Simulation summary

Calculations on the (111) face of orthorhombic MnPt4 [Cmmm] with r²SCAN yield a surface energy γ of 2.1 J/m2.
With r²SCAN, we obtain for the (331) surface of Bi2Ru2O7 [Fd-3m] a surface energy γ of 0.9 J/m2.
With r²SCAN, we obtain for the (10-1) face of monoclinic AgAsO2 [P21] a surface energy γ of 0.4 J/m2.
With r²SCAN, we obtain for the (20-1) surface of KBi5S8 [Cm] a surface energy γ of 0.2 J/m2.
Calculations on the (2-1-13) face of rhombohedral GeI3 [R-3] with r2SCAN+rVV10 yield a surface energy γ of 0.1 J/m2.
With r²SCAN, we obtain for the (11-28) face of hexagonal Ca3SbBO3 [P63/mmc] a surface energy γ of 0.9 J/m2.
Calculations on the (110) surface of Fe3Si [Fm-3m] with r²SCAN yield a surface energy γ of 2.1 J/m2.
With r²SCAN, we obtain for the (112) face of orthorhombic TiWP2 [Imm2] a surface energy γ of 2.1 J/m2.
With r²SCAN, we obtain for the (311) face of orthorhombic Mn3Fe5 [Cmmm] a surface energy γ of 2.3 J/m2.
Calculations on the (114) face of tetrarooseveltite (BiAsO4) with r²SCAN yield a surface energy γ of 0.6 J/m2.
With r2SCAN+rVV10, we obtain for the (110) face of orthorhombic Cd4SeS3 [Pmn21] a surface energy γ of 0.5 J/m2.
With r2SCAN+rVV10, we obtain for the (151) face of orthorhombic LaSnBi [Cmcm] a surface energy γ of 1.0 J/m2.